{"compound": "reaction Co(EtCp)* → Co(cyclo[C(CHCH3)CHCHCHCH])* + H* on Co/Si-terminated CoSi2(110)", "method": "RPBE//rev-vdW-DF2", "activation barrier relative to the adsorbed reactant [eV]": 1.19}